DFT results

| Crystal | Space group | Functional | Result |
|---|---|---|---|
| Mg₄FrSb₃ | P4/mmm, #123 | r2SCAN+rVV10 | V_zz at the Fr nucleus -2.94 ×10²¹ V/m²; electric field gradient asymmetry η at the francium nucleus 0.00; V_zz at the Mg nucleus -1.67 ×10²¹ V/m²; electric field gradient asymmetry η at the magnesium nucleus 0.32; absolute value of the nuclear quadrupole coupling constant of magnesium 8.02 MHz; highest Mg NQR frequency 2.36 MHz |
| Fe₂Cs₈O₇ | P2₁/c, #14 | r2SCAN+U | elastic stiffness constant C11 41.4 GPa; elastic stiffness constant C12 19.8 GPa; elastic stiffness constant C13 26.7 GPa; elastic stiffness constant C22 56.1 GPa; elastic stiffness constant C23 24.1 GPa; elastic stiffness constant C33 51.0 GPa |